| formula | space group | functional | remark | formation enthalpy [eV atom⁻¹] |
|---|---|---|---|---|
| Ag₄AlCa | No. 216 | LDA | - | -0.17 |
| Ge₂PdSrZn | No. 119 | PBEsol | - | -0.59 |
| AuErY₂Zn₂ | No. 164 | r²SCAN | - | -0.66 |
| BeGeHgTe₄ | No. 82 | mBEEF | - | -0.22 |
| Ta2WMo | P4mm | PET-MAD-S 1.6 (machine-learned potential) | - | -0.09 |
| AgNiPdSn₂ | No. 156 | rMS-RPBEl | - | -0.26 |
| CsOsF₆ (cesium hexafluoroosmate(V)) | No. 166 | PBEsol | - | -2.19 |
| LuCoSi | P4/nmm | r²SCAN | - | -0.73 |
| Ba2Zn2SiSn | P-6m2 | PET-MAD-S 1.6 (machine-learned potential) | - | -0.55 |
| S₃Se₂TeZr₃ | No. 156 | PET-MAD-S 1.6 (machine-learned potential) | doubtful: it includes the strain energy of another functional's geometry | -1.61 |
| La₂O₆PbTi | No. 148 | r²SCAN+rVV10 | - | -3.09 |
| NbMo5Pt2 | P-4m2 | PET-OMat-S (machine-learned potential) | - | -0.17 |
| TaNb3Pd8 | C2/m | PET-MAD-S 1.6 (machine-learned potential) | - | -0.44 |
| Bi₂Mn₂Sr | No. 164 | r²SCAN | not the ground state | -0.40 |
| NSn₂Y₄ | No. 139 | optB86b-vdW | - | -1.12 |
| Al₂GaInP₄ | No. 38 | r²SCAN | - | -0.58 |
| Ag₅Cu | No. 47 | HSE06 | - | 0.04 |
| CIrLaSi | No. 129 | LDA | - | -0.61 |
| BaRhGa3 | I4mm | LAK | - | -0.52 |
| NbSi | No. 62 | PET-OMAD-S (machine-learned potential) | - | -0.69 |
| CuPt-ordered Ga₀.₅Al₀.₅As | - | WC | doubtful: it includes the strain energy of another functional's geometry | -0.40 |
| AlBaPd₂ | No. 59 | PBEsol | - | -0.71 |
| Cl₆KRb₂Sc | No. 148 | r²SCAN | - | -2.38 |
| Ag5AuCu2 | I4/mmm | r²SCAN+SOC | - | 0.05 |